NO on amorphous SiO2 with 4.1 OH/nm², coverage 0.69 per nm², intact by r2SCAN+rVV10 (remark: this method missed its lab check; one small patch, and a learned potential made the glass; the surface is metastable, as it has a lower form) => adsorption energy, negative when adsorption is favourable -0.28 eV